## Mg₂₅Mn₂Se₂₇ (R3m), long dopant–dopant distance
HISS results
calculated largest Eg near the Fermi energy: 3.778 eV
calculated energy separation between the highest filled and lowest empty states: 3.778 eV
total spin moment per cell: 10 μ_B
maximum site-projected spin moment: 4.598 μ_B

## PbCd2Te3 (Cm), neutral Te vacancy (site 2 of 6), 36-atom cell
hybrid DFT (HSE06) results
calculated largest Eg near the Fermi energy: 1.401 eV
calculated energy separation between the highest filled and lowest empty states: 1.401 eV

## Ga₂O₃ (P6₃/mmc), neutral O vacancy (V_{O}) (4-fold site), 40 atoms per supercell
LMBJ results
calculated largest Eg near the Fermi energy: 3.236 eV
calculated energy separation between the highest filled and lowest empty states: 3.236 eV
measured: undoped Ga2O3 (C2/m): band gap = 4.9 eV (direct)

## Zn₄S₃Te (Cm)
r2SCAN+D3(BJ)-ATM results
calculated largest Eg near the Fermi energy: 1.433 eV
calculated energy separation between the highest filled and lowest empty states: 1.433 eV